Na interstitial in a-HfO2, charge state q = +1, electron chemical potential at midgap, average over the cells' most stable sites; PBEsol on r²SCAN geometries (remark: not checked against measurements; a learned potential made the glass; the glass settled further in some cells); E_sol (ref. bulk Na): -1.48 eV; solution energy with a gas-phase Na atom as reference: -2.64 eV
tetragonal TiAlN2 [I41/amd], Rh_i defect, chemically ordered alloy; optB86b-vdW on r²SCAN geometries (remark: not checked against measurements); dissolution energy of Rh, referenced to bulk Rh: 8.11 eV
hexagonal TaN [P-6m2], vanadium interstitial; PBEsol on r²SCAN geometries (remark: not checked against measurements); dissolution energy of V, referenced to bulk V: 9.43 eV
Ru interstitial in a-Y2O3, charge state q = +4, electron chemical potential at midgap, average over the cells' most stable sites; DFT (r2SCAN) (remark: not checked against measurements; a learned potential made the glass; the glass settled further in some cells); E_sol (ref. bulk Ru): 4.27 eV; solution energy with a gas-phase Ru atom as reference: -2.01 eV